DFT results

We ran DFT-PBEsol on Sn5GeSiC3 [Cm] and found that its formation energy is 0.7 eV atom⁻¹.